CHC* → CH* + C* on Mo(111) by rev-vdW-DF2 (remark: this method missed its lab check) → activation barrier from the adsorbed reactant 1.37 eV
surface step Al(Me-amd)(CH₃)₂(ads) → Al(Me-amd)(CH₃)(ads) + CH₃(ads) on the Al/Ir termination of IrAl(110), Me-amd: N,N'-dimethylacetamidinate by RPBE//rev-vdW-DF2 (remark: the barrier may be too low, as DFT didn't follow the whole path) → activation barrier from the adsorbed reactant 0.82 eV, energy of the transition state relative to the gas-phase reactant 0.66 eV
the reaction C2H2* → CHC* + H* on Ru(10-15) by RPBE//rev-vdW-DF2 → activation barrier from the adsorbed reactant 0.15 eV, energy of the transition state relative to the gas-phase reactant -2.30 eV
dissociation of adsorbed HCOO into adsorbed CO₂ and H on Rh(111) by rev-vdW-DF2 (remark: this method missed its lab check) → activation barrier from the adsorbed reactant 0.89 eV